According to optPBE-vdW, CaTlSCl in R3m has a mean electron mass of 1.25 m_e.
According to PBEsol, spinel CdGa2O4 in Fd-3m has an energy of formation of -1.74 eV/atom. As measured, it has a formation enthalpy of -1355 kJ/mol (298 K).
At the PBEsol level, BeZn3Te3S in Cm, #8 shows a mean electronic relative permittivity of 8.155 and a long-wavelength refractive index (mean over directions) of 2.856.
At the PET-OMat-S (machine-learned potential) level, Mo2IrSi3 in P4/mmm shows a bulk modulus of 215 GPa.